First-principles data

Within HSEsol, BaMgTe2 (space group P2/m) is found to have a calculated Eg^dir of 2.33 eV and a calculated density of 4.53 g cm⁻³.
Within r²SCAN, ordered K2Mg0.5Zn0.5Sn (space group C2/m) is found to have a net spin moment of 0.00 μ_B/atom.
UAu2Bi2 (space group P63/mmc) was studied in r²SCAN, where its mean atomic volume equals 28.3 Å³/atom.
Within r²SCAN, LiAlTiO4 (space group Imma) is found to have a calculated density of 3.55 g cm⁻³, a formation energy with respect to competing phases of 39 meV per atom and an E_coh per atom of 6.13 eV atom⁻¹.
Within PBE, CsCuHfS3 (space group Cmcm) is found to have a mean atomic volume of 24.2 Å³/atom.
Y3Al11 (space group Immm) was studied in PBE, where its mean atomic volume equals 19.6 Å³/atom.
Within r²SCAN, perovskite TlCrO3 is found to have a calculated density of 9.14 g cm⁻³, a formation energy with respect to competing phases of 141 meV per atom and an E_coh per atom of 4.41 eV atom⁻¹.
Within HSE06, CsTl2GaF6 (space group P21/m) is found to have a calculated Eg^dir of 5.65 eV, a calculated density of 6.11 g cm⁻³ and a formation energy with respect to competing phases of 0 meV per atom.
Within r2SCAN+rVV10, RbErO2 (space group R-3m) is found to have a formation enthalpy of -3.07 eV atom⁻¹.
Sr2ZrN2 (space group P-3m1) was studied in vdW-DF-cx, where its formation enthalpy equals -1.15 eV atom⁻¹.
Within PBE, CsGa3 (space group I-4m2) is found to have a calculated band gap of 0.00 eV.
CuGa2PN4 (space group I-4) was studied in DD-r2SCANH with spin-orbit coupling, where its calculated band gap equals 2.69 eV.